Within r²SCAN+rVV10, a F monomer on Re(0001) is found to have a closest Re separation at the diffusion saddle point (lowest-barrier hop) of 2.27 angstrom, a hTS of the easiest hop (zero at the clean surface's outermost atom) of 1.69 angstrom, a Bader charge at the saddle point of the lowest-barrier hop of -0.70 e and an unsigned Hirshfeld spin moment of the adatom in the transition state for the easiest hop of 0.00 Bohr magnetons.